Computed values

* SiO2 on Si(001) (model 2), Si dangling bond (backed by three Si, a centre of the Pb family) near the interface, 1.3 Å into the Si from interface 2: HSE06 hybrid DFT (remark: one site in one model; this method failed its lab check) vertical level above valence band of Si (charge 0 to -1) 1.15 eV, relaxation energy after the vertical transition (charge 0 to -1) 0.43 eV, vertical level above valence band of Si (charge -1 to 0) 0.24 eV, relaxation energy after the vertical transition (charge -1 to 0) 0.48 eV, mass-weighted displacement ΔQ between the charge states (0/-1) 3.3 amu^½ Å
* Si dangling bond (backed by three Si) near the interface of HfO2/SiO2 on Si(001) (model 2), 0.8 Å deep in Si, interface 1, top SiO2/Si(001) interface: HSE06 hybrid DFT (remark: one site in one model; this method failed its lab check) vertical level above valence band of Si (charge +1 to 0) 0.35 eV, relaxation energy after the vertical transition (charge +1 to 0) 0.29 eV, mass-weighted displacement ΔQ between the charge states (+1/0) 3.3 amu^½ Å